First-principles data

Formula & Symmetry & Theory & BeZnSi$_2$P$_4$–BeZnSi$_2$Sb$_4$ mixing energy (I$\bar{4}$ endmembers as reference) [meV/atom] \\
\hline
BeZnSi2Sb3P & P1 & LC-ωPBE & 37.20 \\